r2SCAN predicts that Ca2SiS4 (010) (Fddd) (11.9 Å slab) has a CBM depth below vacuum of 3.1 eV.